First-principles data

[transition-state theory on optB88-vdW//r2SCAN+rVV10] amorphous SiO2 surface with an OH density of 4.1 nm⁻², reaction O-H* + Ru(acac)3 → O-Ru(acac)2* + Hacac (Ru(acac)3 = tris(acetylacetonato)ruthenium) at a full inhibitor layer of bis(dimethylamino)dimethylsilane (bound by SiMe2(NMe2)2 + H* → SiC4H12N* + C2H7N; 2.1 per nm²), less one molecule per cell,, 1.45 nm² supercell, gas pressure 10 Pa (remark: not checked against measurements; one patch of a glass that a learned potential made; the reference layer relaxed to a lower form; the slab has a lower form; with estimated vibrations): log10 of the site-normalized net reaction rate in s⁻¹ at 150 °C, with competing channels neglected = -8.0, log10 of the site-normalized net reaction rate in s⁻¹ at 250 °C, with competing channels neglected = -3.8, log10 of the site-normalized net reaction rate in s⁻¹ at 350 °C, with competing channels neglected = -2.9